Within HSE06, interstitial H in amorphous In-Ga-Zn oxide (In:Ga:Zn = 3:1:1) (remark: a learned potential made the glass; the activation energy is too high, to judge by measurements) is found to have a sample-to-sample standard deviation of the long-range migration barrier out of the deepest site, charge state +1 of 0.12 eV.
bare Ge(111)-(2×2) with adatoms and rest atoms, with adsorbed SiH2Cl2 (coverage 0.60 per nm², intact) was studied in rev-vdW-DF2//r²SCAN+rVV10 (remark: the same calculation in r2SCAN+rVV10 missed its lab check; at best metastable, as a reacted form is lower in r2SCAN+rVV10), where its binding energy to the surface (negative if bound) equals -0.37 eV.
Co at the Σ5 (310)[001] symmetric tilt grain boundary in fcc Ir (substituting for Ir, 1.07 solute atoms per nm²) was studied in PBEsol + Landauer transport (remark: the same calculation in r2SCAN missed its lab check on pure metals' clean boundaries; the solute hardly binds there; the solute's site lies off the boundary plane; what a magnetic solute adds depends strongly on the functional; the functionals differ on the solute's moment; may not be converged), where its RA of the spin-up channel alone equals 1.57 fΩ m² and its spin-down RA product equals 1.58 fΩ m².
Within DD-r²SCAN, a W atom occupying a Hf lattice site adjacent to an O-site vacancy (W(Hf)–V(O)) in m-HfO2 (on the O site with 3 Hf neighbours at a mean 2.08 Å, net spin 1 μB at charge +3 and 2 μB at charge +2) (remark: the spin is unsure; the pair isn't bound at some charges; the host also self-traps holes; such values missed their lab check) is found to have a vertical emission energy for radiative hole capture at charge state +2 of 2.12 eV and a vertical photoionisation energy for hole release from charge state +3 of 4.32 eV.